RPA on RPBE's orbitals, for r2SCAN's lowest face gives zinc-blende AlN a RPA surface energy of 2.51 J/m².
r2SCAN predicts that the (101̄0) surface of NiAs-type SnIr has a vacuum work function of 4.50 eV.
r2SCAN gives rhombohedral YZrN₂ (yttrium zirconium nitride) (R3̄m) a D_calc of 6.55 g/cm3, an energy relative to competing phases of 21 meV per atom, a cohesive energy per atom of 6.80 eV per atom and a N(E_F) of 0.20 per eV per atom.
r2SCAN predicts that Pb8Zr6TaMoO24 (R3) has a D_calc of 8.35 g/cm3 and a cohesive energy per atom of 5.98 eV per atom.
r2SCAN predicts that O at infinite dilution in rhombohedral ScHf₃TaC₅ (scandium hafnium tantalum carbide) (R3̄m) has an enthalpy of solution of O substituting for C of -8.81 eV, a heat of solution of oxygen on the carbon sublattice at the solubility limit of -2.14 eV and a relaxation volume of O on the C site of -3.5 Å^3.
RPBE predicts that the (110) surface of orthorhombic Er-Pt-Ga compound Er₂Pt₉Ga₃ (Cmcm) (remark: on (110), nearest to Ga and Pt) has a dissociative adsorption barrier of gas-phase CO₂ (RPBE) of 0.78 eV, a ΔE‡(CO₂* dissociation, RPBE) of 1.08 eV, an E_TS for CO₂ dissociation in RPBE of 0.78 eV and a RPBE dissociative adsorption energy of CO₂ (adjacent fragments) of 0.12 eV.
r2SCAN+rVV10 gives orthorhombic KLiSr₂O₂F₄ (Cmc2₁) a total magnetic moment per atom of 0.00 Bohr magnetons per atom.
HSE06 predicts that hexagonal Th₆Pr₄H₆Se₁₅ (P6₃/m) (remark: 4f levels left out) has a theoretical E_g of 1.64 eV.
r2SCAN+rVV10 gives the (010) surface of Ag2HgGeTeS3 (Cm) a surface energy σ of 0.46 J/m².
the study of doping limits (r2SCAN+rVV10, against HSE06's band edges) gives triclinic In₂BeMg₃Li₂Te₈ (P1) a depth of the n-type pinning level below the bottom of the conduction band of 0.94 eV, a p-type doping limit relative to the valence band maximum of 0.86 eV and a lower of the n-type and p-type doping limits of 0.86 eV.
r2SCAN gives Sc5Hf5C2N8 (R-3m) a volume per atom of 11.7 Å³ per atom.
HSEsol predicts that monoclinic AlZn₁₆Cd₁₅PTe₃₁ (Cm) has a volume per atom of 30.4 Å³ per atom.
r2SCAN predicts that the (103) surface of tetragonal SrAl₂Ge₂ (strontium aluminum germanide) (I4/mmm) has a vacuum work function of 3.71 eV.
r2SCAN gives the (203) surface of monoclinic In₄Sc₆AuAg₄Li₅O₂₀ (C2/m) (remark: may be polar) a surface energy σ of 1.08 J/m².
r2SCAN+rVV10 predicts that the (101̄7) surface of rhombohedral Th₂CSe (R3̄m) has a vacuum work function of 3.10 eV.
r2SCAN predicts that Nb2CoSi2 (C2/m) has a bulk elastic modulus of 210 GPa.
r2SCAN gives the (107) surface of tetragonal AlOs₂Re₂W₂V₃ (I4/mmm) a surface energy σ of 3.51 J/m².
HSE06 with spin-orbit coupling where it matters, over all directions predicts that h-MgO (P6₃/mmc) has an electron band mass of 0.38 m₀.
Experimentally, Mn2O3 (phase not stated) has a formation enthalpy of -228.4 kcal/mol, or -1.981 eV/atom (single crystal, 298 K). r2SCAN+U gives Mn2O3 (P-31c) a formation energy from the elements of -1.97 eV per atom.
r2SCAN+rVV10 predicts that trigonal ScTe (scandium telluride) (P3̄m1) has a formation energy from the elements of -1.32 eV per atom.
r2SCAN+rVV10 predicts that the (201) surface of orthorhombic BeSc₂Te₄ (beryllium scandium telluride) (Pnma) (remark: may be polar) has a surface energy σ of 0.62 J/m².
HSE06 gives Pb3SnTe4 (Pmm2) (remark: without spin-orbit coupling) a theoretical E_g of 0.68 eV.
r2SCAN predicts that tetragonal Mn-Ir-Pd compound Mn₃Ir₃Pd₂ (P4mm) has an energy of the lowest non-ferromagnetic order relative to the ferromagnetic state of -247 meV per magnetic atom.
r2SCAN gives tetragonal Sc₂Zn₂Bi₂Ba₃O₅ (I4/mmm) a formation energy from the elements of -2.39 eV per atom.
r2SCAN+U gives monoclinic CuScTi₁₁O₂₄ (copper scandium titanium oxide) (P2₁/m) a formation energy from the elements of -3.20 eV per atom.
r2SCAN+rVV10 predicts that orthorhombic MgB₇ (magnesium boride) (Imma) has an elastic shear modulus of 196 GPa and a Young's modulus of 439 GPa.
r2SCAN+U+rVV10 predicts that FeReO5 (C2/c) has a total magnetic moment per atom of 0.00 Bohr magnetons per atom.
r2SCAN predicts that rhombohedral Mg₃TeO₆ (R3̄) has a formation energy from the elements of -2.37 eV per atom.
As measured, PbO2 (P42/mnm) has a density of 9.38 g/cm³ (given as specific gravity) and a cohesive energy of 232 kcal/mol, or 3.35 eV per atom. r2SCAN predicts that tetragonal PbO₂ (lead oxide) (I4₁/amd) has a D_calc of 8.27 g/cm3, an energy relative to competing phases of 76 meV per atom and a cohesive energy per atom of 3.72 eV per atom.
r2SCAN gives monoclinic Hf₆N₅ (hafnium nitride) (C2/m) a formation energy from the elements of -1.74 eV per atom.
r2SCAN+rVV10 gives RbKTi4W10Bi2 (P4mm) a D_calc of 11.25 g/cm3, an energy relative to competing phases of 88 meV per atom, a cohesive energy per atom of 6.23 eV per atom and a N(E_F) of 0.60 per eV per atom.
r2SCAN predicts that the (111) surface of orthorhombic Zr-Pt-In compound Zr₅Pt₂In₄ (Pbam) has a surface energy σ of 1.59 J/m².